Computed values

monoclinic CdGe2O5 (#15) by HSE06+BSE => refractive index at 589 nm with excitons 1.985
AlBN2 (Pmn21), -0.5% biaxial strain in the (001) plane by r2SCAN => lowest optical phonon at the zone centre (negative if imaginary) 292.0 cm⁻¹, mean lattice thermal conductivity at 300 K 67.78 W/(m K), mean lattice thermal conductivity at 300 K with a single isotope of each element 69.31 W/(m K)
tetragonal Y3FeZn2 (#123) by PBEsol+SOC => net magnetic moment 0.19 μB/atom
rhombohedral BaSrF2 (#166), (0001)-plane biaxial strain: +3%, cell clamped out of plane by HSE12s => energy relative to the unstrained cell 12.45 meV/atom, mean in-plane stress, positive in tension 2.175 GPa
orthorhombic GaAlB2N4 (#38), +0.8% biaxial strain parallel to (001) by PBEsol+D3 => theoretical smallest direct gap 3.054 eV
LaThN2I (P21/m) by HISS+SOC => volume 25.9 Å³/atom
Zn4VPN6 (Cm) by r2SCAN (remark: without LO-TO splitting) => highest zone-center phonon frequency 922 cm-1
rhombohedral Hg5Se4Te (#160), +2.4% [0001] uniaxial strain, lateral dimensions fixed by HSE06 => theoretical band gap 0.00 eV